Calculated properties

Calculations on one adsorbed Pd atom on an Al(100) substrate with r2SCAN+rVV10 (remark: this method missed its lab check on barriers; the adatom is partly embedded, or the surface buckles under it) yield a ΔE_hop, easy direction of 1.337 eV. Calculations on one adsorbed Mg atom on an Rh(110) substrate with RPBE (remark: the same calculation in r2SCAN+rVV10 missed its lab check on barriers) yield a ΔE_hop, easy direction of 0.229 eV, an adatom migration barrier for hopping in the second most favourable direction of 1.064 eV and an activation barrier for atomic exchange between the adatom and the surface layer of 0.702 eV. Calculations on an isolated Ru adatom on Ru-doped Cu(111) (25% substitution in the first layer) with GGA-PBEsol (remark: not checked against measurements; the adatom is metastable, as it's lower once it enters or rearranges the surface; it may sink or react before it hops; functionals disagree on its spin; the added element's arrangement is assumed) yield a ΔE_hop, easy direction of 0.475 eV and an activation barrier for atomic exchange between the adatom and the surface layer of 1.059 eV. Calculations on a single Pt adatom on Ru(0001) under 3% of biaxial compression with GGA-PBEsol (remark: not checked against measurements) yield a ΔE_hop, easy direction of 0.210 eV.